Simulation summary

| Crystal | Space group | System | Functional | Remark | Result |
|---|---|---|---|---|---|
| hafnium iron germanide HfFe4Ge6 | I-42m | (001) surface plane, slab thickness = 13.0 Å | LDA | doubtful: it includes the strain energy of another functional's geometry | surface energy σ 2.29 J/m² |
| marrite (AgAsPbS3) | - | - | LDA | - | computed largest energy gap near the Fermi level 1.191 eV; computed gap between the highest occupied and lowest unoccupied levels 1.191 eV |
| OSe2SnY | Cmme | substitutional gadolinium on the yttrium site, 1/6 substitution | rVV10 | - | substitution energy E_sub 0.11 eV |
| Ti5Pt3 intermetallic | Cmmm | - | MACE-MPA-0 (machine-learned potential) | - | volume 15.9 Å³/atom |